DFT results

crystal & functional & result \\
\hline
h⁺ in In₂O₃ (corundum) at −0.5% and −1% strain & VASP (tuned hybrid, single points) & self-trapping energy 0.394 eV; polaron hopping barrier 0.229 eV; optical depth of the trap 1.64 eV \\
h⁺ in Ga₂O₃ (corundum) at +1% and +1% strain & HSE with exact exchange tuned to Koopmans' condition for each design & self-trapping energy 0.723 eV; polaron hopping barrier 0.107 eV; optical depth of the trap 2.32 eV; energy remaining after the hole is removed 0.000 eV \\